We ran DFT (r2SCAN) on Bi1 Mg2 Pd5 [I4/mmm] and found that its avg. Im ε_inter for λ from 800 to 2500 nm is 41.
When Ag1 F2 O6 S2 [P-1] is calculated with r²SCAN+rVV10, the hydrostatic pressure coefficient of the energy gap is -16.9 meV/GPa, the theoretical hydrostatic deformation potential of the gap (dE_g/dlnV) is 0.32 eV, the theoretical dE_g^dir/d ln V is 0.17 eV, the d ln M/d ln V is -0.08 and the bulk modulus −V(∂P/∂V) is 19.1 GPa.
When Ho1 I3 O9 [P2_1/c] is calculated with DFT (r2SCAN), the Bader partial charge averaged over Ho sites is 2.32 e, the Bader partial charge averaged over I sites is 2.73 e and the Bader partial charge averaged over O sites is -1.17 e.
We ran DFT (r2SCAN) on HfPtAu [I4mm] and found that its product of resistivity and electron mean free path along the least favourable axis is 18.4 ×10⁻¹⁶ Ω m².
When C8H5F [P21] is calculated with r²SCAN+rVV10, the Pugh's ratio B/G is 2.53, the longitudinal speed of sound is 3.35 km s⁻¹, the transverse wave speed cT is 1.70 km s⁻¹, the average sound velocity is 1.91 km s⁻¹, the Debye temperature is 262 K and the κL,min is 0.80 W/(m·K).
We ran r²SCAN+rVV10 on C11H11Cl4N3OPd [P-1] and found that its mean Pd Bader volume is 17.5 Å³, its mean C Bader volume is 9.2 Å³, its mean O Bader volume is 17.1 Å³, its mean N Bader volume is 13.3 Å³, its mean H Bader volume is 4.6 Å³ and its mean Cl Bader volume is 30.2 Å³.
We ran DFT (r2SCAN) on YPd2Al [R-3m] and found that its Re εr at 633 nm wavelength is -3.5 and its imaginary part of the dielectric constant at a wavelength of 633 nm is 9.5.
When K1 Na1 O3 Te1 [P-3] is calculated with DFT (r2SCAN), the CBM effective mass is 1.60 mₑ.
We ran r²SCAN+rVV10 on C6H7ClINO4 [P-1] and found that its mean C Bader volume is 10.9 Å³, its mean H Bader volume is 4.6 Å³, its mean O Bader volume is 16.2 Å³, its mean N Bader volume is 12.4 Å³, its mean I Bader volume is 43.1 Å³ and its mean Cl Bader volume is 5.3 Å³.
We ran hybrid DFT (HSE06) on F4 K1 O1 Os1 [C2/m] and found that its theoretical band gap is 2.52 eV.
We ran r²SCAN+rVV10 on ordered Cs0.5Rb0.125K0.375I [R-3m] and found that its E above hull is 27 meV atom⁻¹, its cohesion energy is 2.87 eV/atom, its ρ is 3.62 g/cm³ and its formation energy with SOC is -1.709 eV/atom.
When MgPd7Si2 [I4/mmm] is calculated with DFT (r2SCAN), the shortest Pd–Si bond length is 2.39 Å and the shortest Mg–Pd bond length is 2.80 Å.